Simulation summary

Calculations on Li3Ba2NbN4 (C2/c) (share: 19) with PBE0 with 19% exact exchange yield a PBE0 band gap with 19% exact exchange of 3.72 eV.